Calculated properties

| crystal | symmetry | system | theory | ΔE<sub>rxn</sub> for hydrolytic decomposition yielding PH<sub>3</sub> [eV per H₂O] |
|---|---|---|---|---|
| SrNiP | P-6m2 | anion: P | r2SCAN meta-GGA | -1.26 |